Relaxed structures from a DFT study of interstitial Cu at the coherent twin boundary on (111) in GaP (F-43m); a rotation twin

They can include metastable forms, forms that only their symmetry keeps from distorting, and reference structures, such as a clean host or a free molecule. Many lattices were held, and may come from another functional. Learned potentials proposed many of the starting structures, and made any amorphous part.

A periodic cell with the fault and a point defect at one site (1 Cu, 144 Ga and 144 P atoms, charge +1), relaxed in r2SCAN:
289
Lattice="11.5961 -6.695 0 0 13.3901 0 0 0 37.8991" pbc="T T T"
P 5.803 -3.348 2.357
P 9.668 -3.348 2.357
P 0.005 0 2.357
P 3.87 0 2.357
P 7.735 0 2.357
P 1.937 3.347 2.357
P 5.803 3.347 2.357
P 9.668 3.347 2.357
P 0.005 6.695 2.357
P 3.87 6.695 2.357
P 7.736 6.695 2.357
P 1.938 10.042 2.357
Ga 7.736 -4.464 3.146
Ga 1.938 -1.116 3.146
Ga 5.803 -1.116 3.146
Ga 9.668 -1.116 3.146
Ga 0.005 2.231 3.146
Ga 3.87 2.231 3.146
Ga 7.736 2.231 3.146
Ga 1.938 5.578 3.146
Ga 5.803 5.579 3.146
Ga 9.668 5.579 3.146
Ga 0.005 8.926 3.146
Ga 3.87 8.926 3.146
P 7.734 -4.465 5.51
P 1.936 -1.117 5.51
P 5.801 -1.118 5.51
P 9.667 -1.117 5.51
P 0.004 2.23 5.51
P 3.869 2.23 5.51
P 7.734 2.23 5.51
P 1.936 5.577 5.51
P 5.802 5.577 5.51
P 9.667 5.578 5.51
P 0.004 8.925 5.51
P 3.869 8.925 5.51
Ga 9.667 -5.581 6.297
Ga 3.869 -2.233 6.297
Ga 7.734 -2.233 6.297
Ga 1.936 1.114 6.297
Ga 5.802 1.114 6.297
Ga 9.667 1.114 6.297
Ga 0.004 4.461 6.297
Ga 3.869 4.462 6.297
Ga 7.735 4.462 6.297
Ga 1.936 7.809 6.297
Ga 5.802 7.809 6.297
Ga 0.004 11.156 6.297
P 7.733 -2.235 8.661
P 1.936 1.112 8.661
P 5.801 1.113 8.661
P 9.666 1.112 8.661
P 0.003 4.46 8.661
P 3.868 4.46 8.661
P 7.734 4.46 8.661
P 1.936 7.807 8.661
P 5.801 7.808 8.661
P 9.666 7.807 8.661
P 0.003 11.155 8.661
P 3.868 11.155 8.662
Ga 9.666 -3.351 9.452
Ga 3.868 -0.003 9.452
Ga 7.734 -0.003 9.452
Ga 1.936 3.344 9.452
Ga 5.801 3.344 9.452
Ga 9.666 3.344 9.452
Ga 0.003 6.691 9.452
Ga 3.868 6.692 9.452
Ga 7.734 6.692 9.452
Ga 1.936 10.039 9.452
Ga 5.801 10.039 9.452
Ga 0.003 13.387 9.452
P 9.665 -3.353 11.831
P 3.867 -0.005 11.832
P 7.733 -0.005 11.831
P 1.935 3.342 11.831
P 5.8 3.342 11.832
P 9.665 3.342 11.831
P 0.002 6.69 11.832
P 3.867 6.69 11.832
P 7.733 6.69 11.831
P 1.935 10.037 11.831
P 5.8 10.037 11.832
P 0.002 13.385 11.832
Ga 7.733 -2.237 12.617
Ga 1.934 1.111 12.617
Ga 5.8 1.11 12.617
Ga 9.665 1.111 12.617
Ga 0.002 4.458 12.617
Ga 3.867 4.458 12.617
Ga 7.733 4.458 12.617
Ga 1.935 7.806 12.617
Ga 5.8 7.805 12.617
Ga 9.665 7.806 12.617
Ga 0.002 11.153 12.617
Ga 3.867 11.153 12.617
P 7.733 -2.238 14.985
P 1.935 1.11 14.986
P 5.8 1.11 14.985
P 9.666 1.11 14.985
P 0.002 4.458 14.985
P 3.868 4.458 14.985
P 7.733 4.457 14.985
P 1.935 7.805 14.985
P 5.8 7.805 14.985
P 9.666 7.805 14.985
P 0.002 11.153 14.985
P 3.868 11.153 14.985
Ga 5.8 -1.121 15.767
Ga 9.665 -1.122 15.767
Ga 0.002 2.226 15.767
Ga 3.867 2.226 15.767
Ga 7.733 2.225 15.768
Ga 1.935 5.573 15.767
Ga 5.8 5.574 15.767
Ga 9.665 5.573 15.767
Ga 0.002 8.921 15.767
Ga 3.867 8.921 15.767
Ga 7.733 8.921 15.768
Ga 1.935 12.268 15.767
P 5.802 -1.122 18.138
P 9.666 -1.121 18.139
P 0.002 2.227 18.139
P 3.869 2.227 18.139
P 7.733 2.226 18.139
P 1.935 5.576 18.138
P 5.801 5.574 18.139
P 9.664 5.573 18.138
P 0.003 8.922 18.139
P 3.868 8.922 18.139
P 7.733 8.921 18.139
P 1.935 12.269 18.139
Ga 9.665 -3.352 18.921
Ga 3.87 -0.006 18.915
Ga 7.734 -0.005 18.921
Ga 1.935 3.344 18.915
Ga 5.802 3.343 18.92
Ga 9.666 3.341 18.921
Ga 0.002 6.691 18.92
Ga 3.869 6.691 18.921
Ga 7.733 6.69 18.921
Ga 1.935 10.037 18.921
Ga 5.801 10.037 18.921
Ga 0.001 13.384 18.915
P 9.664 -3.35 21.294
P 3.877 -0.009 21.292
P 7.735 -0.005 21.294
P 5.803 3.345 21.294
P 9.665 3.342 21.294
P 1.936 3.354 21.292
P 0.002 6.693 21.294
P 3.869 6.693 21.293
P 7.732 6.691 21.294
P 11.591 6.686 21.292
P 1.936 10.037 21.294
P 5.802 10.037 21.294
Ga 1.936 1.112 22.015
Ga 7.732 -2.235 22.079
Ga 11.594 -2.232 22.075
Ga 5.807 1.115 22.075
Ga 9.666 1.112 22.08
Ga 3.874 4.464 22.074
Ga 7.735 4.461 22.079
Ga 1.935 7.805 22.079
Ga 5.801 7.807 22.08
Ga 9.66 7.81 22.075
Ga 0.002 11.148 22.074
Ga 3.869 11.148 22.075
P 3.883 -2.242 24.449
P 1.936 1.115 24.426
P 5.816 1.106 24.449
P 0.004 4.478 24.448
P 3.87 4.479 24.448
P 11.586 4.453 24.448
P 9.653 7.801 24.449
P 7.735 -2.235 24.452
P 9.667 1.114 24.452
P 7.733 4.461 24.452
P 1.936 7.81 24.451
P 5.802 7.809 24.452
Ga 7.728 -4.462 25.243
Ga 11.557 -4.44 25.211
Ga 5.807 -1.121 25.243
Ga 9.661 -1.114 25.243
Ga 7.741 2.233 25.242
Ga 3.912 2.256 25.209
Ga 1.937 5.584 25.243
Ga 5.808 5.582 25.243
Ga 9.661 5.574 25.243
Ga 0.003 8.918 25.242
Ga 3.869 8.917 25.243
Ga 1.937 12.222 25.211
Cu 1.937 1.103 26.823
P 11.579 -4.451 27.624
P 5.817 -1.125 27.609
P 9.669 -1.11 27.61
P 3.892 2.244 27.623
P 7.741 2.225 27.61
P 11.593 2.227 27.61
P 1.937 5.595 27.608
P 5.802 5.585 27.61
P 9.654 5.57 27.609
P 3.878 8.922 27.61
P 7.729 8.92 27.611
P 1.937 12.243 27.625
Ga 9.617 -3.32 28.438
Ga 7.738 0 28.422
Ga 9.668 3.343 28.422
Ga 5.853 3.374 28.438
Ga 0.002 6.695 28.422
Ga 3.873 6.695 28.422
Ga 7.733 6.695 28.423
Ga 1.937 9.979 28.439
Ga 5.803 10.038 28.423
Ga 3.913 -0.026 28.45
Ga 1.937 3.396 28.45
Ga 11.558 6.668 28.451
P 5.803 -3.347 30.794
P 9.666 -3.345 30.802
P 0.005 0.001 30.809
P 3.871 0.001 30.808
P 7.736 0.001 30.794
P 1.938 3.349 30.809
P 5.806 3.35 30.801
P 9.669 3.348 30.794
P 0.005 6.695 30.794
P 3.871 6.695 30.794
P 7.736 6.696 30.794
P 1.938 10.039 30.802
Ga 7.732 -4.465 31.594
Ga 1.938 -1.119 31.595
Ga 5.81 -1.118 31.596
Ga 9.668 -1.11 31.594
Ga 0.002 2.235 31.596
Ga 3.874 2.234 31.595
Ga 7.74 2.23 31.594
Ga 1.938 5.587 31.596
Ga 5.804 5.584 31.594
Ga 9.662 5.576 31.596
Ga 0.001 8.925 31.594
Ga 3.875 8.925 31.594
P 7.735 -4.462 33.952
P 1.938 -1.116 33.952
P 5.804 -1.115 33.952
P 9.669 -1.114 33.952
P 0.004 2.233 33.952
P 3.872 2.234 33.952
P 7.737 2.233 33.951
P 1.938 5.581 33.953
P 5.804 5.581 33.952
P 9.669 5.58 33.953
P 0.005 8.927 33.952
P 3.871 8.927 33.952
Ga 9.667 -5.578 34.744
Ga 3.872 -2.231 34.744
Ga 7.737 -2.23 34.744
Ga 1.939 1.117 34.742
Ga 5.805 1.117 34.744
Ga 9.669 1.118 34.745
Ga 0.005 4.466 34.744
Ga 3.871 4.466 34.744
Ga 7.736 4.465 34.744
Ga 1.939 7.813 34.744
Ga 5.804 7.812 34.745
Ga 0.005 11.158 34.744
P 9.669 -5.579 37.104
P 3.871 -2.232 37.104
P 7.737 -2.232 37.104
P 1.938 1.116 37.102
P 5.804 1.116 37.104
P 9.669 1.116 37.104
P 0.006 4.464 37.104
P 3.871 4.464 37.104
P 7.736 4.463 37.104
P 1.938 7.811 37.104
P 5.804 7.811 37.104
P 0.006 11.159 37.104
Ga 5.804 -3.347 37.895
Ga 9.669 -3.348 37.895
Ga 0.006 0 37.894
Ga 3.871 0 37.894
Ga 7.737 0 37.894
Ga 1.939 3.347 37.894
Ga 5.804 3.348 37.895
Ga 9.669 3.348 37.895
Ga 0.006 6.695 37.895
Ga 3.871 6.695 37.895
Ga 7.737 6.695 37.895
Ga 1.939 10.043 37.895

A periodic cell with the fault and a point defect at one site (1 Cu, 144 Ga and 144 P atoms, charge +1), relaxed in r2SCAN:
289
Lattice="11.5961 -6.695 0 0 13.3901 0 0 0 37.8991" pbc="T T T"
P 11.582 -6.684 2.349
P 3.865 0.002 2.327
P 7.745 0.011 2.349
P 1.919 3.358 2.348
P 5.813 3.358 2.348
P 1.933 10.028 2.348
P 5.798 10.028 2.348
P 9.663 -3.344 2.351
P 9.665 3.351 2.351
P 0 6.698 2.352
P 3.866 6.696 2.351
P 7.731 6.698 2.352
Ga 7.738 -4.464 3.143
Ga 11.591 -4.458 3.143
Ga 5.842 -1.139 3.111
Ga 9.67 -1.116 3.143
Ga 7.737 2.238 3.143
Ga 11.59 2.231 3.143
Ga 3.866 2.285 3.111
Ga 1.933 5.589 3.143
Ga 5.798 5.589 3.143
Ga 9.657 5.578 3.143
Ga 3.866 8.923 3.143
Ga 1.889 12.251 3.11
Cu 3.86 0.005 4.722
P 11.583 -4.453 5.509
P 5.821 -1.126 5.525
P 9.67 -1.109 5.511
P 7.745 2.243 5.51
P 3.866 2.262 5.526
P 1.926 5.584 5.511
P 5.806 5.584 5.511
P 9.658 5.587 5.511
P 0.002 8.921 5.511
P 3.866 8.912 5.509
P 7.73 8.922 5.511
P 1.909 12.262 5.526
Ga 9.661 -5.577 6.318
Ga 7.782 -2.258 6.333
Ga 1.89 1.143 6.347
Ga 5.841 1.144 6.346
Ga 9.666 1.117 6.318
Ga 11.544 4.436 6.334
Ga 0 4.468 6.318
Ga 3.866 4.526 6.334
Ga 7.732 4.469 6.318
Ga 1.931 7.812 6.318
Ga 5.801 7.811 6.318
Ga 3.866 11.11 6.347
P 9.663 -5.577 8.676
P 3.866 -2.231 8.693
P 7.732 -2.23 8.685
P 1.932 1.118 8.693
P 5.8 1.118 8.693
P 9.666 1.117 8.676
P -0.001 4.465 8.676
P 3.866 4.465 8.685
P 7.733 4.465 8.677
P 1.933 7.81 8.676
P 5.8 7.811 8.676
P 0.001 11.159 8.685
Ga 9.668 -3.348 9.481
Ga 3.866 0.002 9.484
Ga 7.739 0.002 9.483
Ga 9.66 3.346 9.482
Ga 1.929 3.355 9.483
Ga 5.803 3.355 9.483
Ga 0.001 6.696 9.479
Ga 3.867 6.701 9.482
Ga 7.732 6.696 9.479
Ga 11.589 6.697 9.483
Ga 1.931 10.037 9.483
Ga 5.802 10.037 9.483
P 0 6.696 11.849
P 7.731 6.695 11.849
P 5.799 -3.348 11.852
P 9.664 -3.347 11.851
P -0.001 0 11.852
P 3.866 0.001 11.852
P 7.732 0 11.852
P 1.933 3.349 11.852
P 5.799 3.349 11.852
P 9.663 3.347 11.851
P 3.866 6.696 11.851
P 1.932 10.042 11.852
Ga 9.662 -5.579 12.646
Ga 3.865 -2.233 12.645
Ga 7.732 -2.232 12.646
Ga 1.931 1.117 12.645
Ga 5.799 1.117 12.645
Ga 9.665 1.116 12.646
Ga 0 4.465 12.646
Ga 3.865 4.465 12.646
Ga 7.731 4.465 12.646
Ga 1.932 7.81 12.646
Ga 5.799 7.81 12.646
Ga -0.001 11.158 12.646
P 9.663 -5.58 15.005
P 3.865 -2.233 15.004
P 7.73 -2.232 15.005
P 1.932 1.115 15.004
P 5.798 1.116 15.004
P 9.664 1.115 15.005
P -0.001 4.463 15.005
P 3.865 4.463 15.004
P 7.73 4.463 15.005
P 1.932 7.81 15.005
P 5.798 7.81 15.005
P -0.001 11.158 15.005
Ga 7.73 -4.464 15.795
Ga 1.932 -1.117 15.794
Ga 5.797 -1.116 15.794
Ga 9.663 -1.116 15.795
Ga -0.001 2.232 15.795
Ga 3.864 2.231 15.794
Ga 7.731 2.231 15.795
Ga 1.932 5.578 15.795
Ga 5.797 5.579 15.795
Ga 9.662 5.579 15.795
Ga 0 8.926 15.795
Ga 3.864 8.926 15.795
P 11.595 -4.464 18.157
P 5.796 -1.117 18.156
P 9.662 -1.116 18.157
P 3.864 2.231 18.156
P 7.73 2.231 18.157
P 11.594 2.231 18.157
P 1.932 5.578 18.157
P 5.797 5.578 18.157
P 9.662 5.579 18.157
P 3.864 8.926 18.157
P 7.729 8.926 18.157
P 1.932 12.273 18.156
Ga 9.662 -3.348 18.945
Ga 3.864 0 18.945
Ga 7.729 -0.001 18.945
Ga 1.931 3.346 18.945
Ga 5.797 3.346 18.946
Ga 9.662 3.347 18.946
Ga -0.001 6.694 18.946
Ga 3.864 6.695 18.946
Ga 7.729 6.695 18.946
Ga 1.931 10.042 18.945
Ga 5.797 10.042 18.946
Ga -0.001 13.389 18.946
P 9.663 -3.349 21.309
P 3.865 -0.002 21.309
P 7.73 -0.002 21.309
P 1.933 3.346 21.309
P 5.798 3.346 21.31
P 9.663 3.346 21.31
P 0 6.693 21.31
P 3.865 6.694 21.309
P 7.731 6.693 21.31
P 1.932 10.041 21.309
P 5.798 10.041 21.309
P 0 13.388 21.309
Ga 7.731 -2.234 22.096
Ga 1.932 1.114 22.096
Ga 5.798 1.114 22.096
Ga 9.663 1.114 22.097
Ga 0 4.461 22.097
Ga 3.865 4.462 22.097
Ga 7.73 4.462 22.097
Ga 1.932 7.809 22.096
Ga 5.798 7.809 22.097
Ga 9.663 7.809 22.097
Ga -0.001 11.156 22.096
Ga 3.865 11.157 22.096
P 9.664 -5.581 24.462
P 3.866 -2.233 24.462
P 7.731 -2.233 24.462
P 1.933 1.114 24.462
P 5.798 1.114 24.462
P 9.664 1.114 24.462
P 0.001 4.462 24.462
P 3.866 4.462 24.462
P 7.731 4.462 24.463
P 1.933 7.809 24.462
P 5.799 7.81 24.462
P 0.001 11.157 24.462
Ga 5.798 -1.117 25.247
Ga 9.664 -1.118 25.247
Ga 0.001 2.23 25.247
Ga 3.866 2.23 25.247
Ga 7.731 2.23 25.248
Ga 1.933 5.578 25.247
Ga 5.798 5.578 25.247
Ga 9.664 5.577 25.247
Ga 0 8.925 25.247
Ga 3.866 8.925 25.247
Ga 7.731 8.925 25.247
Ga 1.933 12.272 25.247
P 7.731 -4.464 27.614
P 1.933 -1.117 27.614
P 5.798 -1.117 27.614
P 9.664 -1.117 27.614
P 0 2.23 27.614
P 3.866 2.231 27.614
P 7.73 2.231 27.615
P 1.933 5.578 27.614
P 5.798 5.578 27.614
P 9.664 5.578 27.614
P 0 8.925 27.614
P 3.866 8.926 27.614
Ga 5.798 -3.349 28.403
Ga 9.664 -3.349 28.403
Ga 0 -0.001 28.403
Ga 3.866 -0.001 28.403
Ga 7.731 -0.001 28.403
Ga 1.933 3.346 28.403
Ga 5.798 3.347 28.404
Ga 9.664 3.346 28.403
Ga 0 6.694 28.403
Ga 3.866 6.694 28.403
Ga 7.731 6.694 28.403
Ga 1.933 10.041 28.403
P 5.798 -3.348 30.785
P 9.663 -3.347 30.784
P 0 0 30.785
P 3.865 0 30.785
P 7.731 0 30.785
P 1.932 3.347 30.785
P 5.798 3.347 30.785
P 9.664 3.347 30.784
P 0 6.695 30.785
P 3.866 6.695 30.784
P 7.731 6.695 30.784
P 1.933 10.042 30.784
Ga 7.731 -4.463 31.568
Ga 1.933 -1.116 31.568
Ga 5.798 -1.116 31.568
Ga 9.664 -1.116 31.568
Ga 0 2.232 31.568
Ga 3.865 2.232 31.568
Ga 7.731 2.232 31.568
Ga 1.933 5.579 31.568
Ga 5.798 5.579 31.568
Ga 9.663 5.579 31.568
Ga 0 8.927 31.568
Ga 3.865 8.926 31.568
P 7.73 -4.462 33.938
P 11.594 -4.461 33.938
P 1.931 -1.115 33.939
P 5.798 -1.116 33.939
P 9.663 -1.114 33.938
P 3.865 2.233 33.939
P 7.732 2.234 33.938
P 1.932 5.58 33.938
P 5.798 5.58 33.938
P 9.663 5.58 33.938
P 0 8.927 33.938
P 3.865 8.925 33.938
Ga 9.662 -5.578 34.72
Ga 3.865 -2.233 34.714
Ga 7.732 -2.231 34.719
Ga 1.931 1.118 34.714
Ga 5.799 1.117 34.715
Ga 9.664 1.117 34.72
Ga 0 4.465 34.72
Ga 3.865 4.465 34.719
Ga 7.731 4.465 34.72
Ga 11.595 4.463 34.719
Ga 1.932 7.811 34.72
Ga 5.799 7.811 34.72
P 9.661 -5.577 37.093
P 7.732 -2.231 37.093
P 11.595 -2.228 37.093
P 1.924 1.122 37.091
P 5.806 1.122 37.092
P 9.665 1.118 37.093
P 3.865 4.467 37.093
P 7.732 4.467 37.093
P 11.594 4.464 37.093
P 1.932 7.811 37.093
P 5.798 7.811 37.093
P 3.865 11.15 37.091
Ga 3.865 0.002 37.815
Ga 5.804 -3.349 37.873
Ga 9.665 -3.346 37.878
Ga 7.737 -0.001 37.874
Ga 9.662 3.349 37.878
Ga 1.932 3.355 37.874
Ga 5.798 3.356 37.873
Ga 0 6.697 37.879
Ga 3.866 6.698 37.878
Ga 7.731 6.697 37.878
Ga 11.59 6.694 37.874
Ga 1.927 10.04 37.873

A periodic cell with the fault and a point defect at one site (1 Cu, 144 Ga and 144 P atoms, charge +1), relaxed in r2SCAN:
289
Lattice="11.5961 -6.695 0 0 13.3901 0 0 0 37.8991" pbc="T T T"
P 9.66 -3.35 2.347
P 3.862 -0.002 2.347
P 7.727 -0.003 2.347
P 11.593 -0.002 2.347
P 1.929 3.345 2.347
P 5.795 3.345 2.348
P 9.66 3.345 2.347
P 3.862 6.692 2.347
P 7.727 6.692 2.347
P 11.593 6.693 2.347
P 1.929 10.04 2.347
P 5.795 10.04 2.347
Ga 11.593 -4.465 3.129
Ga 5.795 -1.118 3.129
Ga 9.66 -1.119 3.129
Ga 3.862 2.229 3.13
Ga 7.728 2.229 3.13
Ga 11.593 2.23 3.129
Ga 1.929 5.577 3.129
Ga 5.795 5.577 3.13
Ga 9.66 5.577 3.129
Ga 3.862 8.924 3.129
Ga 7.728 8.924 3.129
Ga 1.93 12.271 3.129
P 11.592 -4.465 5.501
P 5.794 -1.12 5.501
P 9.66 -1.118 5.501
P 3.861 2.229 5.502
P 7.727 2.229 5.502
P 11.593 2.23 5.501
P 1.927 5.578 5.501
P 5.794 5.577 5.502
P 9.661 5.578 5.501
P 3.861 8.925 5.501
P 7.727 8.925 5.501
P 1.929 12.272 5.5
Ga 7.728 -2.234 6.283
Ga 11.592 -2.235 6.283
Ga 1.928 1.113 6.281
Ga 5.794 1.111 6.278
Ga 9.661 1.113 6.281
Ga 3.859 4.462 6.278
Ga 7.729 4.462 6.278
Ga 11.593 4.461 6.283
Ga 1.929 7.81 6.283
Ga 5.794 7.81 6.281
Ga 9.659 7.81 6.283
Ga 3.86 11.156 6.283
P 7.727 -2.235 8.654
P 11.59 -2.233 8.655
P 1.925 1.112 8.653
P 5.793 1.104 8.654
P 9.662 1.112 8.653
P 3.852 4.466 8.654
P 7.736 4.467 8.654
P 11.593 4.462 8.654
P 1.927 7.81 8.654
P 5.794 7.812 8.653
P 9.66 7.81 8.654
P 3.86 11.155 8.654
Ga 9.659 -3.349 9.445
Ga 3.854 -0.005 9.44
Ga 7.733 -0.005 9.44
Ga 11.594 -0.003 9.444
Ga 1.922 3.341 9.44
Ga 5.794 3.346 9.379
Ga 9.665 3.341 9.44
Ga 3.862 6.701 9.44
Ga 7.726 6.701 9.44
Ga 11.59 6.692 9.444
Ga 1.928 10.041 9.445
Ga 5.794 10.043 9.443
P 9.659 -3.349 11.83
P 3.846 -0.01 11.826
P 7.741 -0.01 11.825
P 11.593 -0.002 11.828
P 1.914 3.337 11.826
P 5.793 3.346 11.806
P 9.674 3.337 11.826
P 3.861 6.71 11.826
P 7.726 6.71 11.826
P 11.591 6.693 11.829
P 1.928 10.041 11.829
P 5.793 10.042 11.828
Ga 9.665 -5.577 12.621
Ga 7.726 -2.241 12.621
Ga 11.585 -2.23 12.621
Ga 1.923 1.111 12.623
Ga 5.793 1.063 12.59
Ga 9.664 1.111 12.623
Ga 3.816 4.487 12.59
Ga 7.77 4.487 12.59
Ga 1.922 7.813 12.621
Ga 5.793 7.815 12.623
Ga 3.86 11.149 12.621
Ga 0.002 11.16 12.621
Cu 5.794 3.349 14.201
P 9.659 -5.573 14.989
P 7.734 -2.236 14.988
P 11.586 -2.238 14.989
P 1.915 1.106 14.988
P 5.794 1.087 15.002
P 9.673 1.106 14.987
P 3.836 4.476 15.002
P 7.752 4.476 15.002
P 1.929 7.817 14.988
P 5.794 7.825 14.987
P 0.003 11.153 14.989
P 3.855 11.154 14.988
Ga 7.73 -4.464 15.795
Ga 11.59 -4.463 15.795
Ga 5.794 -1.177 15.811
Ga 9.659 -1.121 15.795
Ga 3.819 2.206 15.822
Ga 7.769 2.206 15.822
Ga 11.594 2.232 15.795
Ga 1.876 5.608 15.812
Ga 5.794 5.627 15.823
Ga 9.712 5.608 15.812
Ga 3.859 8.926 15.795
Ga 1.93 12.27 15.795
P 11.591 -4.466 18.155
P 5.795 -1.118 18.163
P 9.661 -1.119 18.155
P 3.862 2.23 18.17
P 7.727 2.23 18.17
P 11.594 2.229 18.155
P 1.929 5.578 18.164
P 5.794 5.578 18.17
P 9.66 5.578 18.164
P 3.861 8.927 18.155
P 7.727 8.927 18.154
P 1.928 12.271 18.155
Ga 9.659 -3.349 18.952
Ga 0 0 18.955
Ga 3.857 -0.008 18.955
Ga 7.732 -0.007 18.955
Ga 11.589 0 18.955
Ga 1.922 3.344 18.955
Ga 5.794 3.346 18.958
Ga 9.667 3.344 18.955
Ga 3.859 6.7 18.955
Ga 7.729 6.7 18.955
Ga 1.929 10.041 18.952
Ga 5.794 10.037 18.955
P 9.661 -3.349 21.311
P 3.863 -0.002 21.313
P 7.729 -0.002 21.313
P 11.594 -0.001 21.313
P 1.93 3.346 21.313
P 5.796 3.346 21.315
P 9.662 3.346 21.313
P 3.863 6.694 21.313
P 7.729 6.694 21.313
P 11.594 6.694 21.313
P 1.931 10.041 21.311
P 5.796 10.041 21.313
Ga 9.662 -5.58 22.106
Ga 7.729 -2.234 22.105
Ga 11.593 -2.233 22.105
Ga 1.931 1.114 22.106
Ga 5.796 1.113 22.105
Ga 9.662 1.114 22.106
Ga 3.862 4.463 22.105
Ga 7.73 4.463 22.105
Ga 1.93 7.81 22.106
Ga 5.796 7.81 22.106
Ga -0.001 11.157 22.105
Ga 3.863 11.156 22.105
P 7.73 -2.233 24.465
P 11.595 -2.233 24.465
P 1.931 1.114 24.466
P 5.797 1.114 24.465
P 9.662 1.114 24.466
P 3.864 4.462 24.465
P 7.729 4.462 24.465
P 1.931 7.81 24.465
P 5.797 7.81 24.466
P 9.662 7.81 24.465
P -0.001 11.157 24.465
P 3.864 11.157 24.465
Ga 11.595 -4.464 25.256
Ga 5.797 -1.117 25.256
Ga 9.662 -1.117 25.256
Ga 3.864 2.23 25.255
Ga 7.73 2.23 25.256
Ga 11.595 2.231 25.256
Ga 1.931 5.578 25.256
Ga 5.797 5.578 25.256
Ga 9.662 5.578 25.256
Ga 3.864 8.925 25.256
Ga 7.73 8.925 25.256
Ga 1.932 12.273 25.256
P 11.595 -4.465 27.617
P 5.797 -1.117 27.616
P 9.662 -1.117 27.617
P 3.864 2.23 27.616
P 7.729 2.231 27.616
P 11.595 2.23 27.617
P 1.931 5.578 27.616
P 5.797 5.577 27.616
P 9.662 5.578 27.616
P 3.864 8.925 27.617
P 7.729 8.925 27.617
P 1.931 12.273 27.617
Ga 9.662 -3.349 28.411
Ga 3.864 -0.002 28.41
Ga 7.729 -0.001 28.41
Ga 11.594 -0.001 28.411
Ga 1.931 3.346 28.411
Ga 5.796 3.346 28.412
Ga 9.662 3.346 28.41
Ga 3.864 6.693 28.411
Ga 7.729 6.694 28.411
Ga 11.594 6.693 28.412
Ga 1.931 10.041 28.411
Ga 5.796 10.041 28.411
P 9.661 -3.349 30.786
P 3.863 -0.002 30.786
P 7.729 -0.002 30.786
P 11.594 -0.002 30.787
P 1.931 3.346 30.786
P 5.796 3.346 30.787
P 9.661 3.346 30.786
P 3.863 6.693 30.786
P 7.729 6.693 30.786
P 11.594 6.693 30.787
P 1.931 10.041 30.786
P 5.796 10.041 30.787
Ga 11.594 -4.465 31.576
Ga 5.796 -1.117 31.575
Ga 9.661 -1.118 31.575
Ga 3.863 2.23 31.575
Ga 7.729 2.23 31.575
Ga 11.594 2.23 31.575
Ga 1.931 5.577 31.575
Ga 5.796 5.578 31.576
Ga 9.661 5.577 31.575
Ga 3.863 8.925 31.575
Ga 7.729 8.925 31.575
Ga 1.931 12.272 31.575
P 11.593 -4.466 33.94
P 5.795 -1.119 33.94
P 9.66 -1.118 33.94
P 3.862 2.229 33.94
P 7.728 2.229 33.94
P 11.593 2.229 33.94
P 1.93 5.577 33.94
P 5.795 5.576 33.94
P 9.66 5.577 33.94
P 3.862 8.924 33.94
P 7.728 8.924 33.94
P 1.929 12.272 33.94
Ga 7.728 -2.234 34.725
Ga 11.593 -2.234 34.725
Ga 1.93 1.113 34.725
Ga 5.795 1.113 34.725
Ga 9.66 1.113 34.725
Ga 3.862 4.461 34.725
Ga 7.728 4.461 34.725
Ga 11.593 4.461 34.725
Ga 1.93 7.808 34.725
Ga 5.795 7.808 34.725
Ga 9.66 7.808 34.725
Ga 3.862 11.156 34.725
P 7.727 -2.235 37.093
P 11.592 -2.235 37.093
P 1.929 1.113 37.093
P 5.794 1.113 37.093
P 9.66 1.113 37.093
P 3.862 4.46 37.093
P 7.727 4.46 37.093
P 11.592 4.46 37.093
P 1.929 7.807 37.093
P 5.794 7.808 37.093
P 9.659 7.808 37.093
P 3.861 11.155 37.093
Ga 9.66 -3.351 37.876
Ga 3.862 -0.003 37.876
Ga 7.727 -0.003 37.877
Ga 11.592 -0.003 37.877
Ga 1.929 3.345 37.877
Ga 5.794 3.344 37.877
Ga 9.66 3.344 37.877
Ga 3.862 6.692 37.877
Ga 7.727 6.692 37.877
Ga 11.592 6.692 37.877
Ga 1.929 10.039 37.876
Ga 5.794 10.039 37.877
